First-principles data

The (100) surface plane of monoclinic gallium indium aluminum nitride (GaInAlN₃) (C2/m, no. 12) (slab thickness = 22.5 Å) was studied in DFT (PBEsol), where its surface energy per unit area equals 2.17 J m⁻².
The (0001) surface plane of h-magnesium oxide (slab thickness = 12.7 Å) was studied in r2SCAN meta-GGA (remark: doubtful: it includes the strain energy of another functional's geometry), where its surface energy per unit area equals 1.02 J m⁻². Experiment gives MgO (Fm-3m) a surface energy of 1.2 J/m² (experimental).
The (111) surface plane of cubic Fe (iron) (Fm3̄m, no. 225) (slab thickness = 11.8 Å) was studied in PET-MAD-S 1.6 (machine-learned potential), where its surface energy per unit area equals 2.87 J m⁻². As measured, Fe (phase not stated) has a mean surface energy of 1.95 J/m² (crystal-vapour).
The (001) surface plane of rock-salt silver chloride (Fm3̄m, no. 225) (slab thickness = 14.0 Å) was studied in DFT (PBE), where its surface energy per unit area equals 0.12 J m⁻².